Calculated properties

An O atom (bonded to 3 In at 2.10 to 2.15 Å) in amorphous indium gallium zinc oxide with an atomic ratio of In:Ga:Zn = 3:1:1 (pristine structure from quench run 8) was studied in r2SCAN with semicore states (remark: such values missed their lab check; a learned potential made the glass), where its ¹⁷O C_Q equals 3.21 MHz.
a parallel heterobilayer of MgCl2 on GaS with AbbA CaB stacking (stacking sequence read from the bottom up, capital letters denote anions, lattice-matched by strain) was studied in r2SCAN+rVV10 (remark: not checked against measurements), where its energy measured from the AbbA BcA stacking sequence equals 0.59 meV per unit cell, its interlayer gap Δz between the interfacial atomic planes equals 3.177 Å, its electrostatic potential difference (vacuum above minus vacuum below) equals 90.8 mV, its rigid-layer shear mode frequency equals 18.0 1/cm, its LB mode frequency (rigid-layer approximation) equals 36.1 1/cm and its net number of electrons transferred per unit area from the lower layer to the upper layer equals -2.40 ×10¹² cm⁻².